SrNiRuGe$_2$ (strontium nickel ruthenium germanide) [#119], biaxially strained by +1.5% in the (001) plane
functional: DFT (r2SCAN)
lowest ω$_{opt}$(Γ) (< 0 if imaginary): 126.8 1/cm

Fr2RbK3H6 [Cm]
functional: DFT (PBEsol)
lowest ω$_{opt}$(Γ) (< 0 if imaginary): 30.37 1/cm
average high-frequency dielectric constant: 3.257
directionally averaged long-wavelength refractive index: 1.805

intermetallic V$_6$MoW$_3$ [#38]
functional: DFT (PBEsol)
lowest ω$_{opt}$(Γ) (< 0 if imaginary): 91.81 1/cm

BaPtSi$_3$ (barium platinum silicide) [#107]
functional: MACE-MPA-0 (machine-learned potential)
lowest ω$_{opt}$(Γ) (< 0 if imaginary): 107.4 1/cm

Rb$_2$TeBr$_4$I$_2$ [#87]
functional: PET-OMat-S (machine-learned potential)
lowest ω$_{opt}$(Γ) (< 0 if imaginary): 18.86 1/cm

intermetallic BaLa$_2$Cu [#99]
functional: hybrid DFT (HSE06)
lowest ω$_{opt}$(Γ) (< 0 if imaginary): 40.80 1/cm

intermetallic Au$_3$Cu [#221]
functional: EAM (force field)
lowest ω$_{opt}$(Γ) (< 0 if imaginary): 82.80 1/cm

HgAlSBr [#156], at the lattice parameters of HgAlSCl
functional: DFT (LDA)
lowest ω$_{opt}$(Γ) (< 0 if imaginary): 28.67 1/cm

Al$_2$GaB$_2$P$_5$ [#8], uniaxial [010] strain of +4.5%
functional: hybrid DFT (HSE06)
lowest ω$_{opt}$(Γ) (< 0 if imaginary): 113.0 1/cm

Ba$_3$SrN$_4$Br$_2$ [#1], at the lattice parameters of Ba$_3$SrN$_4$I$_2$
functional: PET-OMat-S (machine-learned potential)
lowest ω$_{opt}$(Γ) (< 0 if imaginary): 43.58 1/cm

Na$_2$HfSeO$_6$ [#148], at the lattice parameters of Na$_2$HfTeO$_6$
functional: DFT (PBEsol)
lowest ω$_{opt}$(Γ) (< 0 if imaginary): 59.38 1/cm

intermetallic Ni$_2$AgZn [#123]
functional: HSE03
lowest ω$_{opt}$(Γ) (< 0 if imaginary): 130.4 1/cm

intermetallic WMo$_2$ [#69], at the lattice parameters of NbMo$_2$
functional: DFT (r2SCAN)
lowest ω$_{opt}$(Γ) (< 0 if imaginary): 127.3 1/cm

MgIn2Se4 [I-42m], -0.8% biaxial strain in the (110) plane
functional: hybrid DFT (HSE06)
lowest ω$_{opt}$(Γ) (< 0 if imaginary): 65.98 1/cm

ZnSe (zinc selenide), uniaxial [001] strain of +3%
functional: DFT (r2SCAN)
lowest ω$_{opt}$(Γ) (< 0 if imaginary): 200.2 1/cm
average high-frequency dielectric constant: 6.433
directionally averaged long-wavelength refractive index: 2.536
experiment: unstrained ZnSe (F-43m): refractive index = 2.41 (mid-infrared); unstrained ZnSe (cubic, F-43m): electronic permittivity = 5.9

Sr$_4$HfGe$_3$O$_{12}$ [#2]
functional: DFT (r2SCAN)
lowest ω$_{opt}$(Γ) (< 0 if imaginary): 58.63 1/cm
average high-frequency dielectric constant: 4.093
directionally averaged long-wavelength refractive index: 2.023

intermetallic TaWIr$_6$ [#187]
functional: DFT (PBEsol)
lowest ω$_{opt}$(Γ) (< 0 if imaginary): 110.2 1/cm
ab-plane electron-phonon resistivity at 300 K: 15.36 uOhm cm
phonon contribution to the c-axis resistivity at 300 K: 10.86 uOhm cm
dimensionless electron–phonon coupling λ$_{el}$-ph: 0.271
mean free path of electrons at 300 K: 12.01 nm

AgCuS (silver copper sulfide) [#194]
functional: hybrid DFT (HSE06)
lowest ω$_{opt}$(Γ) (< 0 if imaginary): 19.16 1/cm

Ti3Co2In3 [P-62m]
functional: DFT (r2SCAN)
lowest ω$_{opt}$(Γ) (< 0 if imaginary): 90.41 1/cm

CdMgSSe [#25]
functional: DFT (r2SCAN)
lowest ω$_{opt}$(Γ) (< 0 if imaginary): 66.86 1/cm
average high-frequency dielectric constant: 4.858
κ$_l$,avg (300 K): 9.397 W/mK
directionally averaged lattice thermal conductivity at 300 K without isotope scattering: 9.765 W/mK
directionally averaged long-wavelength refractive index: 2.204

intermetallic LaIrNi [#74]
functional: DFT (PBEsol)
lowest ω$_{opt}$(Γ) (< 0 if imaginary): 78.57 1/cm
dimensionless electron–phonon coupling λ$_{el}$-ph: 0.363
mean free path of electrons at 300 K: 4.173 nm

intermetallic W$_3$Rh$_5$ [#38]
functional: DFT (PBEsol)
lowest ω$_{opt}$(Γ) (< 0 if imaginary): 101.2 1/cm
dimensionless electron–phonon coupling λ$_{el}$-ph: 0.416
mean free path of electrons at 300 K: 4.982 nm

AgIn$_4$AlSe$_8$ (silver indium aluminum selenide) [#111]
functional: optB88-vdW
lowest ω$_{opt}$(Γ) (< 0 if imaginary): 25.67 1/cm

MgHg$_3$ZnTe$_5$ (magnesium mercury zinc telluride) [#160]
functional: PET-OMat-S (machine-learned potential)
lowest ω$_{opt}$(Γ) (< 0 if imaginary): 18.72 1/cm

intermetallic VPtAl$_2$ [#123]
functional: PET-OMAD-S (machine-learned potential)
lowest ω$_{opt}$(Γ) (< 0 if imaginary): 115.2 1/cm

CdWN$_2$ (cadmium tungsten nitride) [#186], at the lattice parameters of ZnWN$_2$
functional: DFT (PBEsol)
lowest ω$_{opt}$(Γ) (< 0 if imaginary): -52.34 1/cm

thiogallate-type CdAl$_2$Se$_4$
functional: DFT (PBEsol)
lowest ω$_{opt}$(Γ) (< 0 if imaginary): 64.50 1/cm
average high-frequency dielectric constant: 6.480
directionally averaged long-wavelength refractive index: 2.546
n$_e$ − n$_o$: -0.022

AgAlS$_2$ (silver aluminum sulfide) [#115]
functional: r²SCAN+D3(BJ)-ATM
lowest ω$_{opt}$(Γ) (< 0 if imaginary): 63.80 1/cm
average high-frequency dielectric constant: 5.285
directionally averaged long-wavelength refractive index: 2.299
n$_e$ − n$_o$: 0.137
experiment: AgAlS2 (chalcopyrite, I-42d): refractive index = 2.3

intermetallic Hf$_2$MoAg [#123]
functional: DFT (r2SCAN)
lowest ω$_{opt}$(Γ) (< 0 if imaginary): 79.12 1/cm

CsLaTi$_2$O$_6$ (cesium lanthanum titanium oxide) [#12]
functional: DFT (PBEsol)
lowest ω$_{opt}$(Γ) (< 0 if imaginary): -26.51 1/cm
average high-frequency dielectric constant: 3.994
directionally averaged long-wavelength refractive index: 1.998

Ge$_2$Si$_3$C$_3$ [#156], +3% shear deformation between [11$\bar{2}$0] and [1$\bar{1}$00]
functional: DFT (PBEsol)
lowest ω$_{opt}$(Γ) (< 0 if imaginary): 44.07 1/cm

intermetallic HfTiAu [#129]
functional: DFT (r2SCAN)
lowest ω$_{opt}$(Γ) (< 0 if imaginary): 63.03 1/cm